Calculated properties

clean m-HfO2(-111), Si atom (in SiH3; bonded to 3 H, and to 2 Hf of the surface) of reacted Si2H6 (split into SiH3 (on O) and SiH3 (on Hf)), 0.76 nm⁻² coverage / r²SCAN+rVV10 (remark: other products may be lower) / Si-H bond length (min) 1.50 Å / distance from Si to its farthest bonded H neighbor 1.54 Å / shortest Si–Hf bond length to the surface 2.86 Å / max. Si-Hf bond length (adsorbate-substrate) 3.14 Å / height relative to the topmost heavy atom of the surface before adsorption 1.3 Å